Computed values

At the VASP (HSE06) level, Si(111) terminated with 2/3 H and 1/3 Br under −3% strain shows an ionization energy I of 5.17 eV and an EA of 4.37 eV.